TaWCoRu5 [Immm]; r2SCAN; average distance from W to its 12 nearest neighbors 2.697 Å